Calculated properties

formula & case & method & result \\
\hline
clean Ge(001)-2×1 & reaction SiH2Cl2(g) → SiHCl2* + H* (dissociative adsorption; SiHCl2 goes to the P atom and H to the Ge atom) at the two atoms of one dimer (bare Ge and bare P), 2.56 nm² cell & r2SCAN+rVV10 & d(Si–P) at the TS (bond formed) 2.57 Å; d(H–Ge) at the TS (bond formed) 1.78 Å; TS bond length of the Si–H bond that is cleaved 1.63 Å; minimum possible magnitude of the imaginary frequency at the saddle point 48 cm^-1 \\
clean Si(001) 2×1 & reaction SiH4(g) → SiH3* + H* (dissociative adsorption; SiH3 goes to the P atom and H to the Si atom) at the two atoms of one dimer (bare Si and bare P), 2.36 nm² cell & r2SCAN+rVV10 & d(Si–P) at the TS (bond formed) 2.73 Å; d(H–Si) at the TS (bond formed) 1.60 Å; TS bond length of the Si–H bond that is cleaved 1.73 Å; minimum possible magnitude of the imaginary frequency at the saddle point 181 cm^-1 \\